Computed values

With Boltzmann equation in r2SCAN, we obtain for tetragonal Pa2HfSiN2 (No. 141) (temperature: 300) a r2SCAN BTE mode-averaged phonon linewidth normalized by frequency at 300 K of 0.31 % and a wave-like tunneling fraction of the lattice thermal conductivity at 300 K from the Boltzmann transport equation with r2SCAN of 1.36 %.